Calculated properties

r2SCAN with half a core hole gives an O atom (of a hydroxyl; neighbours Zn at 1.97 Å (which has 4 O), Zn at 2.05 Å (4 O), In at 2.23 Å (6 O); H at 0.988 Å; 0.99 Å from the defect) at interstitial H (charge +1; as a hydroxyl; nearest metals In at 2.3 Å, Zn at 2.4 Å, Zn at 2.4 Å, Ga at 2.7 Å and In at 2.8 Å) in amorphous InGaZnO₄ quenched at 3 K/ps (1 eV broadening, energy scale calibrated to ZnO's measured peak) (remark: not checked against measurements; a learned potential made the glass; includes a lasting rearrangement of the glass) a peak absorption cross section at the oxygen K edge (1st peak out of 3) of 0.58 Mb, a σ_abs at O K-edge peak 2 of 3 of 1.04 Mb and a peak absorption cross section σ_peak at the oxygen K edge (3rd peak out of 3) of 1.29 Mb.